r2SCAN meta-GGA gives tetragonal Nb7Pt [I4/mmm] an electronic density of states near the Fermi level (within about 0.2 eV) of 0.737 states/eV per atom. r2SCAN meta-GGA predicts that CuPtNi2Al2 [Amm2] (-1.6% uniaxial strain along [001]) has an a of 3.632 Å, a lattice parameter b of 3.757 Å, a c of 10.92 Å, a density of 9.582 g/cc, a ⟨d_NN⟩ of 2.515 Å and a minimum first-shell distance around Cu of 2.526 Å. MACE-MPA-0 (machine-learned potential) gives trigonal ordered Hf0.75Ti0.25P [P3m1] a heat of formation of -1.3 eV atom⁻¹. optB88-vdW predicts that trigonal ordered Ti0.8Zr0.2Te2 [P-3m1] (remark: doubtful: it includes the strain energy of another functional's geometry) has a heat of formation of -0.8 eV atom⁻¹. r2SCAN meta-GGA predicts that Ti3FeO6 [Cmc21] (remark: doubtful: the gap is so narrow that the bands may be inverted) has an electron band mass of 5.43 m₀. MACE-MPA-0 (machine-learned potential) gives trigonal ZrCrGaC [P3m1] (remark: without LO-TO splitting) a maximum zone-center phonon frequency (no LO-TO splitting) of 518 cm^-1. DFT-LDA gives BaAu [Pnma] an electronic density of states near the Fermi level (within about 0.2 eV) of 0.621 states/eV per atom. HSE06 hybrid DFT gives Y3NiZn2Al3 [P-62m] (+2% uniaxial strain along [0001]) an electronic density of states near the Fermi level (within about 0.2 eV) of 0.405 states/eV per atom. DFT (PBEsol) gives orthorhombic BaSrCuP2 [Cmc21] a cell volume per atom of 26 Å³/atom. WC predicts that VNb9 [P4/mmm] has a computed bandgap energy of 0.0 eV. PBEsol+SOC predicts that tetragonal Sc3CoIn2 [P4/mmm] (at 15 GPa) (remark: doubtful) has a largest single-site spin moment (m_max) of 0.472 Bohr magnetons. PET-MAD-S 1.6 (machine-learned potential) predicts that rhombohedral Zr2WTi2C5 [R-3m] (R-3m order with 0% unlike pairs) has a cell volume per atom of 11 Å³/atom.